r2SCAN meta-GGA run on In-Zn-O in the amorphous phase (In:Zn at. ratio 5:1), H atom (neighbours In at 1.87 Å (which has 5 O), In at 1.99 Å (4 O); nearest O at 2.43 and 2.67 Å) at an O vacancy with one H 3.7 Å away (charge -1; as H on metal; the missing O was bonded to 3 In; the metals nearest to the vacant site are In at 1.9 Å, In at 2.0 Å, In at 2.4 Å, In at 2.7 Å and Zn at 4.0 Å) (remark: such values missed their lab check, which had only other elements; a learned potential made the glass; the structure isn't a minimum in HSE06; it may ionize in a larger cell; metals trap two of the electrons, and in HSE06 such forms are almost never as stable as charge +1) finished: quadrupole coupling C_Q of ²H = 0.036 MHz, field-gradient asymmetry η = 0.88
LAK on r2SCAN geometries run on amorphous multicomponent oxide with In, Ga and Zn cations in a mole ratio of 1:2:1, H atom (neighbours Zn at 1.71 Å (which has 3 O), In at 1.97 Å (5 O); nearest O at 2.79 and 2.79 Å) at an O vacancy holding one H (charge +1; as H on metal; the missing O was bonded to 2 In, 1 Ga and 1 Zn; nearest metals Zn at 2.0 Å, In at 2.2 Å, In at 2.3 Å, Ga at 2.5 Å and In at 3.3 Å) (remark: such values missed their lab check, which had only other elements; a learned potential made the glass) finished: quadrupole coupling C_Q of ²H = 0.042 MHz, field-gradient asymmetry η = 0.80
r2SCAN meta-GGA run on Ga-Zn-O in the amorphous phase (Ga:Zn at. ratio 5:1), H atom (of a hydroxyl; nearest O at 0.963 and 2.45 Å; its O has Ga at 1.92 Å (which has 5 O), Zn at 2.04 Å (5 O)) at interstitial H (charge -1; as a hydroxyl; nearest metals Zn at 2.5 Å, Ga at 2.5 Å, Ga at 2.5 Å, Ga at 2.6 Å and Ga at 2.8 Å) (remark: such values missed their lab check, which had only other elements; a learned potential made the glass; metals trap two of the electrons; includes a lasting rearrangement of the glass) finished: quadrupole coupling C_Q of ²H = 0.310 MHz, field-gradient asymmetry η = 0.04
HSE06 on r2SCAN geometries run on amorphous In-Ga-Zn oxide (In:Ga:Zn = 1:4:1), H atom (neighbours Ga at 1.70 Å (which has 4 O), Zn at 1.84 Å (3 O); nearest O at 2.56 and 2.72 Å) at an O vacancy holding one H (charge +1; as H on metal; the missing O was bonded to 1 In, 1 Ga and 1 Zn; nearest metals Ga at 2.1 Å, Zn at 2.1 Å, In at 2.7 Å, Ga at 2.7 Å and Zn at 3.1 Å) (remark: such values missed their lab check, which had only other elements; a learned potential made the glass) finished: quadrupole coupling C_Q of ²H = 0.070 MHz, field-gradient asymmetry η = 0.07
LAK on r2SCAN geometries run on amorphous In-Zn oxide (In:Zn = 2:1), H atom (neighbours In at 1.79 Å (which has 4 O), In at 2.31 Å (5 O); nearest O at 2.82 and 2.83 Å) at an O vacancy holding two H (charge +2; as one H on metal and a hydroxyl; the missing O was bonded to 4 In; nearest metals In at 1.9 Å, In at 2.4 Å, In at 2.5 Å, In at 2.9 Å and Zn at 3.5 Å) (remark: such values missed their lab check, which had only other elements; a learned potential made the glass) finished: quadrupole coupling C_Q of ²H = 0.063 MHz, field-gradient asymmetry η = 0.08
LAK on r2SCAN geometries run on In-Zn-O in the amorphous phase (In:Zn at. ratio 1:3), H atom (of a hydroxyl; nearest O at 0.969 and 2.34 Å; its O has Zn at 2.12 Å (which has 4 O), In at 2.21 Å (6 O), In at 2.27 Å (4 O)) at an O vacancy holding two H (charge +2; as one H on metal and a hydroxyl; the missing O was bonded to 1 In and 3 Zn; nearest metals In at 1.9 Å, Zn at 2.2 Å, Zn at 2.2 Å, Zn at 2.3 Å and In at 3.3 Å) (remark: such values missed their lab check, which had only other elements; a learned potential made the glass) finished: quadrupole coupling C_Q of ²H = 0.291 MHz, field-gradient asymmetry η = 0.03
LAK on r2SCAN geometries run on amorphous In-Ga-Zn oxide (In:Ga:Zn = 2:1:2), H atom (of a hydroxyl; nearest O at 0.973 and 2.12 Å; its O has Zn at 2.03 Å (which has 4 O), In at 2.08 Å (5 O)) at an O vacancy holding two H (charge +2; as one H on metal and a hydroxyl; the missing O was bonded to 2 In and 1 Zn; nearest metals In at 1.8 Å, Zn at 2.5 Å, Zn at 2.7 Å, In at 2.8 Å and Zn at 3.2 Å) (remark: such values missed their lab check, which had only other elements; a learned potential made the glass; the structure isn't a minimum in HSE06; includes a lasting rearrangement of the glass) finished: quadrupole coupling C_Q of ²H = 0.270 MHz, field-gradient asymmetry η = 0.08
r2SCAN meta-GGA run on amorphous multicomponent oxide with In, Ga and Zn cations in a mole ratio of 2:1:3, H atom (of a hydroxyl; nearest O at 1.011 and 1.63 Å; its O has Ga at 1.95 Å (which has 5 O), In at 2.15 Å (6 O)) at interstitial H (charge -1; as a hydroxyl; nearest metals Ga at 2.3 Å, In at 2.7 Å, Zn at 2.7 Å, In at 2.9 Å and In at 3.0 Å) (remark: such values missed their lab check, which had only other elements; a learned potential made the glass; the structure isn't a minimum in HSE06; it may ionize in a larger cell; metals trap two of the electrons, and in HSE06 such forms are almost never as stable as charge +1) finished: quadrupole coupling C_Q of ²H = 0.168 MHz, field-gradient asymmetry η = 0.12
LAK on r2SCAN geometries run on In-Zn-O in the amorphous phase (In:Zn at. ratio 1:5), H atom (neighbours Zn at 1.60 Å (which has 2 O), In at 1.92 Å (4 O); nearest O at 2.43 and 2.47 Å) at an O vacancy holding two H (charge 0; as two H on metals; the missing O was bonded to 2 In and 2 Zn; nearest metals Zn at 1.9 Å, In at 2.2 Å, In at 2.5 Å, Zn at 2.7 Å and Zn at 3.6 Å) (remark: such values missed their lab check, which had only other elements; a learned potential made the glass) finished: quadrupole coupling C_Q of ²H = 0.063 MHz, field-gradient asymmetry η = 0.45